First-principles data

compound	symmetry	case	method	remark	result
fully strained Si0.5Ge0.5 epilayer on (001)-oriented silicon	-	Si atom (bonded to 2 Si at 2.36 to 2.37 Å and 1 Ge at 2.56 Å; 2.0 Å from the defect's centre; 0.8 Å into the Si from the interface) at a Ge vacancy (charge 0; 0.7 Å into the Si0.5Ge0.5 from the interface) in a stack	r2SCAN ΔSCF on HSE06 geometries	atoms' shifts narrowly missed their lab check; one small model of the interface; includes a wider rearrangement of the stack; atoms move off their sites; the frozen core made Si's shifts 12% too large in test molecules	core-level Si 2p binding-energy shift (relative to the same atom without the defect) -0.11 eV
monoclinic HfO2(001) on amorphous SiO2	-	Si atom (bonded to 1 H at 1.46 Å and 3 O at 1.60 to 1.66 Å; bonded to the added H; 1.4 Å into the amorphous SiO2 from the interface) at interstitial H (charge -1; 1.5 Å into the amorphous SiO2 from the interface) in a stack	r2SCAN ΔSCF on HSE06 geometries	atoms' shifts narrowly missed their lab check; one small model of the interface; atoms move off their sites; the frozen core made Si's shifts 12% too large in test molecules	core-level Si 2p binding-energy shift (relative to the same atom without the defect) -0.97 eV
amorphous SiO2 on amorphous InGaZnO4 (model 2)	-	Si atom (bonded to 3 O at 1.63 to 1.64 Å and 1 N at 1.70 Å; bonded to the added N; 5.7 Å into the amorphous SiO2 from the other interface) at an O vacancy with added NH (charge 0; 6.3 Å into the amorphous SiO2 from the interface) in a stack	HSE06 ΔSCF	atoms' shifts narrowly missed their lab check; one small model of the interface; the frozen core made Si's shifts 12% too large in test molecules	core-level Si 2p binding-energy shift (relative to the mean line inside the amorphous SiO2 without the defect) -0.15 eV
α-aluminum oxide	R-3c	complex formed by substitutional N on the O site and substitutional Si on the Al site, charge -2, atom: Si with 1 N at 1.69 Å and 2 O at 1.76 Å, part of the defect	PBEsol ΔSCF on r2SCAN geometries	such values missed their lab check; the frozen core may make Si's shifts 10 to 20% too large	core-level Si 2p binding-energy shift (relative to Si on Al's site at charge +1) -4.52 eV
nitrided SiO2 film on the Si(001) substrate	-	Si atom (bonded to 1 Cl at 2.06 Å and 3 Si at 2.34 to 2.39 Å; bonded to the added Cl; 1.4 Å into the Si from the interface) at a Si dangling bond (backed by three Si) with added Cl (charge 0; 0.4 Å into the Si from the interface) in a stack	PBEsol ΔSCF on HSE06 geometries	atoms' shifts narrowly missed their lab check; one small model of the interface; the frozen core made Si's shifts 12% too large in test molecules	core-level Si 2p binding-energy shift (relative to the same atom without the defect) 0.68 eV; initial-state part of the Si 2p shift (relative to the same atom without the defect) 0.71 eV; final-state (screening) part of the Si 2p shift (relative to the same atom without the defect) -0.03 eV
SiO2 on Si3N4	-	Si atom (bonded to 1 O at 1.71 Å, 3 N at 1.75 to 1.81 Å and 1 Se at 2.44 Å; bonded to the added Se; 2.0 Å into the amorphous Si3N4 from the interface) at an N dangling bond (backed by two Si) with Se in place of the N (charge -2; 3.7 Å into the amorphous Si3N4 from the interface) in a stack	HSE06 ΔSCF	atoms' shifts narrowly missed their lab check; one small model of the interface; atoms move off their sites; the frozen core made Si's shifts 12% too large in test molecules	core-level Si 2p binding-energy shift (relative to the mean line inside the amorphous Si3N4 without the defect) -1.54 eV
Si4O5N2 on Si(001)	-	Si atom (bonded to 1 H at 1.58 Å and 3 Si at 2.37 to 2.39 Å; bonded to the added H; 2.3 Å into the Si from the interface) at interstitial H (charge +1; 1.3 Å into the Si from the interface) in a stack	HSE06 ΔSCF	atoms' shifts narrowly missed their lab check; one small model of the interface; the frozen core made Si's shifts 12% too large in test molecules	core-level Si 2p binding-energy shift (relative to the same atom without the defect) 1.15 eV
Si3N4/Si(001) interface	-	Si atom (bonded to 4 Si at 2.36 to 2.51 Å; 4.2 Å from the defect's centre; 8.1 Å into the Si from the other interface) at interstitial H (charge -1; 8.1 Å into the Si from the interface) in a stack	r2SCAN ΔSCF on HSE06 geometries	atoms' shifts narrowly missed their lab check; one small model of the interface; the frozen core made Si's shifts 12% too large in test molecules	core-level Si 2p binding-energy shift (relative to the same atom without the defect) -0.69 eV
sandwich of non-crystalline SiO2 between TiN(001) slabs (oxygen content raised by 1.7 atoms per nm²)	-	Si atom (bonded to 4 O at 1.58 to 1.69 Å; bonded to the added O; 2.8 Å into the amorphous SiO2 from the electrode's outer plane) at interstitial O (1.8 Å into the amorphous SiO2 from the electrode's outer plane) in a stack	r2SCAN ΔSCF	atoms' shifts narrowly missed their lab check; one small model of the interface; the shift's zero is unsure by a few tenths of an eV; the frozen core made Si's shifts 12% too large in test molecules	core-level Si 2p binding-energy shift (relative to the mean line 3 to 5.5 Å from the metal in the amorphous SiO2 without the defect) -0.64 eV
SiO2 on 4H-SiC(0001) and (000-1)	-	Si atom (bonded to 3 O at 1.64 to 1.66 Å and 1 Si at 2.59 Å; 1.9 Å from the defect's centre; 2.1 Å into the amorphous SiO2 from the interface at the Si face (0001) of 4H-SiC) at an O vacancy with added F (charge -1; 0.8 Å into the amorphous SiO2 from the interface at the Si face (0001) of 4H-SiC) in a stack	PBEsol ΔSCF on HSE06 geometries	atoms' shifts narrowly missed their lab check; one small model of the interface; the passivant doesn't stay bonded at the defect; the frozen core made Si's shifts 12% too large in test molecules	core-level Si 2p binding-energy shift (relative to the same atom without the defect) -1.22 eV; initial-state part of the Si 2p shift (relative to the same atom without the defect) -0.45 eV; final-state (screening) part of the Si 2p shift (relative to the same atom without the defect) -0.77 eV
Hf0.5Zr0.5O2/SiO2 on a (001)-oriented silicon substrate	-	Si atom (bonded to 4 O at 1.60 to 1.68 Å; 3.9 Å from the defect's centre; 2.6 Å into the amorphous SiO2 from the SiO2/Hf0.5Zr0.5O2 interface nearest the channel's lower face) at interstitial H (charge +1; 2.8 Å into the amorphous SiO2 from the SiO2/Hf0.5Zr0.5O2 interface nearest the channel's lower face) in a stack	HSE06 ΔSCF	atoms' shifts narrowly missed their lab check; one small model of the interface; the frozen core made Si's shifts 12% too large in test molecules	core-level Si 2p binding-energy shift (relative to the same atom without the defect) 0.27 eV
amorphous Hf0.5Zr0.5O2 on amorphous SiO2	-	Si atom (bonded to 3 O at 1.53 to 1.55 Å; 2.0 Å from the defect's centre; 3.5 Å into the amorphous SiO2 from the interface) at an O vacancy (charge +2; 3.1 Å into the amorphous SiO2 from the interface) in a stack	r2SCAN ΔSCF on HSE06 geometries	atoms' shifts narrowly missed their lab check; one small model of the interface; includes a wider rearrangement of the stack; a final state kept from drawing electrons into an empty level; the frozen core made Si's shifts 12% too large in test molecules	core-level Si 2p binding-energy shift (relative to the mean line inside the amorphous SiO2 without the defect) 2.14 eV
HfO2/Si(001) interface	-	Si atom (bonded to 2 O at 1.61 to 1.76 Å and 2 Si at 2.33 to 2.35 Å; 2.4 Å from the defect's centre; 0.5 Å into the Si from the interface) at an O vacancy with added H (charge +3; 0.5 Å into the amorphous HfO2 from the interface) in a stack	r2SCAN ΔSCF on HSE06 geometries	atoms' shifts narrowly missed their lab check; one small model of the interface; includes a wider rearrangement of the stack; atoms move off their sites; the passivant doesn't stay bonded at the defect; the frozen core made Si's shifts 12% too large in test molecules	core-level Si 2p binding-energy shift (relative to the mean line inside the Si without the defect) 2.09 eV
BN	F-43m	C on B's site next to Si on B's site, charge 0, atom: Si with 4 N at 1.69 to 1.77 Å and 1 C at 1.87 Å, part of the defect	r2SCAN ΔSCF	such values missed their lab check; the frozen core may make Si's shifts 10 to 20% too large	core-level Si 2p binding-energy shift (relative to Si on B's site at charge +1) -1.44 eV; initial-state part of the Si 2p shift (relative to Si on B's site at charge +1) -1.23 eV; final-state (screening) part of the Si 2p shift (relative to Si on B's site at charge +1) -0.21 eV
SiO2/GaN(1-100)	-	Si atom (bonded to 3 O at 1.61 to 1.66 Å and 1 Ga at 2.52 Å; 2.1 Å from the defect's centre; 1.1 Å into the amorphous SiO2 from the interface) at an N vacancy (charge -1; 0.6 Å into the GaN from the interface) in a stack	HSE06 ΔSCF	atoms' shifts narrowly missed their lab check; one small model of the interface; the frozen core made Si's shifts 12% too large in test molecules	core-level Si 2p binding-energy shift (relative to the mean line inside the amorphous SiO2 without the defect) -2.45 eV
4H-silicon carbide	-	complex formed by substitutional Sc on the Si site and a Si-on-C antisite defect, 4H polytype, charge +3, on the Si site with 4 C at 1.88 to 1.89 Å and the C site with 4 Si at 1.89 Å, atom: Si with 4 C at 1.82 to 1.91 Å, 1 Sc at 2.30 Å and 3 Si at 2.40 to 2.44 Å, part of the defect	r2SCAN ΔSCF	such values missed their lab check; the frozen core may make Si's shifts 10 to 20% too large	core-level Si 2p binding-energy shift (relative to the mean over Si's sites in the perfect crystal) 1.89 eV; initial-state part of the Si 2p shift (relative to the mean over Si's sites in the perfect crystal) 2.07 eV; final-state (screening) part of the Si 2p shift (relative to the mean over Si's sites in the perfect crystal) -0.18 eV
HfO2/SiO2 on strained Si0.75Ge0.25(001) lattice-matched in plane to Si	-	Si atom (bonded to 1 H at 1.48 Å, 2 Si at 2.35 Å and 1 Ge at 2.39 Å; bonded to the added H; 1.5 Å into the Si0.75Ge0.25 from the Si0.75Ge0.25/SiO2 interface at the channel's upper face) at a Si vacancy with added 2 H (charge 0; 2.5 Å into the Si0.75Ge0.25 from the Si0.75Ge0.25/SiO2 interface at the channel's upper face) in a stack	HSE06 ΔSCF	atoms' shifts narrowly missed their lab check; one small model of the interface; the alloy is an ordered stand-in; the frozen core made Si's shifts 12% too large in test molecules	core-level Si 2p binding-energy shift (relative to the mean line inside the Si0.75Ge0.25 without the defect) -0.19 eV
Si2N2O/Si(001) interface	-	Si atom (bonded to 1 O at 1.60 Å, 2 N at 1.72 to 1.76 Å and 1 Si at 2.59 Å; 1.4 Å from the defect's centre; 1.6 Å into the amorphous Si2N2O from the interface) at an O vacancy (charge 0; 2.8 Å into the amorphous Si2N2O from the interface) in a stack	HSE06 ΔSCF	atoms' shifts narrowly missed their lab check; one small model of the interface; the frozen core made Si's shifts 12% too large in test molecules; includes this model's interface dipole	core-level Si 2p binding-energy shift (relative to the mean line inside the Si without the defect) 2.43 eV
SiO2/Si0.75Ge0.25(001) stack with the Si0.75Ge0.25 coherently strained to silicon	-	Si atom (bonded to 1 H at 1.47 Å, 2 O at 1.62 to 1.76 Å and 1 Si at 2.31 Å; bonded to the added H; 0.2 Å into the Si0.75Ge0.25 from the interface) at interstitial H (charge +1; 0.4 Å into the amorphous SiO2 from the interface) in a stack	HSE06 ΔSCF	atoms' shifts narrowly missed their lab check; one small model of the interface; the alloy is an ordered stand-in; includes a wider rearrangement of the stack; the frozen core made Si's shifts 12% too large in test molecules	core-level Si 2p binding-energy shift (relative to the same atom without the defect) 0.64 eV
monoclinic HfO2	P21/c	Si on Hf's site next to Zr on Hf's site, charge 0, atom: Si with 4 O at 1.64 to 1.73 Å, part of the defect	r2SCAN ΔSCF	such values missed their lab check; the frozen core may make Si's shifts 10 to 20% too large	core-level Si 2p binding-energy shift (relative to Si on Hf's site at charge 0) -0.03 eV; initial-state part of the Si 2p shift (relative to Si on Hf's site at charge 0) -0.03 eV; final-state (screening) part of the Si 2p shift (relative to Si on Hf's site at charge 0) 0.00 eV
a-SiO2 on monolayer MoS2	-	Si atom (bonded to 3 O at 1.61 to 1.65 Å and 1 Si at 2.43 Å; 1.4 Å from the defect's centre; 7.1 Å into the amorphous SiO2 from the other interface) at an O vacancy (charge 0; 7.6 Å into the amorphous SiO2 from the interface) in a stack	HSE06 ΔSCF on HSE06+D3(BJ) geometries	atoms' shifts narrowly missed their lab check; one small model of the interface; the frozen core made Si's shifts 12% too large in test molecules	core-level Si 2p binding-energy shift (relative to the same atom without the defect) -0.69 eV
ZrO2/SiO2 on a (001)-oriented silicon substrate	-	Si atom (bonded to 3 Si at 2.39 to 2.44 Å; 0.0 Å from the defect's centre; 0.2 Å into the Si from the Si/SiO2 interface at the channel's upper face) at a Si dangling bond (backed by three Si) (charge -1; 0.2 Å into the Si from the Si/SiO2 interface at the channel's upper face) in a stack	r2SCAN ΔSCF on HSE06 geometries	atoms' shifts narrowly missed their lab check; one small model of the interface; the frozen core made Si's shifts 12% too large in test molecules	core-level Si 2p binding-energy shift (relative to the mean line inside the Si without the defect) -1.21 eV
Al2O3/Si(001) interface	-	Si atom (bonded to 2 O at 1.70 to 1.72 Å and 2 Si at 2.34 to 2.36 Å; 4.4 Å from the defect's centre; 0.6 Å into the Si from the interface) at interstitial H (charge +1; 1.5 Å into the amorphous Al2O3 from the interface) in a stack	HSE06 ΔSCF	atoms' shifts narrowly missed their lab check; one small model of the interface; the frozen core made Si's shifts 12% too large in test molecules	core-level Si 2p binding-energy shift (relative to the mean line inside the Si without the defect) 2.53 eV
HfO2/SiO2 on Si(001)	-	Si atom (bonded to 4 O at 1.61 to 1.64 Å; bonded to the added O; 2.6 Å into the amorphous SiO2 from the Si/SiO2 interface at the channel's upper face) at interstitial O (charge 0; 1.4 Å into the amorphous SiO2 from the Si/SiO2 interface at the channel's upper face) in a stack	r2SCAN ΔSCF on HSE06 geometries	atoms' shifts narrowly missed their lab check; one small model of the interface; atoms move off their sites; the frozen core made Si's shifts 12% too large in test molecules; includes this model's interface dipole	core-level Si 2p binding-energy shift (relative to the mean line inside the Si without the defect) 4.10 eV
zinc blende gallium(III) phosphide	-	complex formed by substitutional Si on the Ga site and a vacancy on the P sublattice, charge 0, atom: Si with 3 P at 2.32 to 2.35 Å, part of the defect	HSE06 ΔSCF on r2SCAN geometries	such values missed their lab check; one k-point can split like atoms by about 0.3 eV; the frozen core may make Si's shifts 10 to 20% too large	core-level Si 2p binding-energy shift (relative to Si on Ga's site at charge +1) -1.76 eV
β-gallium(III) oxide	C2/m	complex formed by substitutional Mg on the Ga site and substitutional Si on the Ga site, charge 0, on the Ga site with 6 O at 1.94 to 2.07 Å and the Ga site with 4 O at 1.84 to 1.87 Å, atom: Si with 4 O at 1.63 to 1.67 Å, part of the defect	PBEsol ΔSCF on r2SCAN geometries	such values missed their lab check; the frozen core may make Si's shifts 10 to 20% too large	core-level Si 2p binding-energy shift (relative to Si on Ga's site at charge +1) -0.38 eV